At the GGA-PBE level, ZrTaGe2Si2 (C2) (1 + 1 superlattice) shows an average distance between Zr and its 14 nearest neighbours of 2.978 Å and an average distance between Ta and its 14 nearest neighbours of 2.979 Å.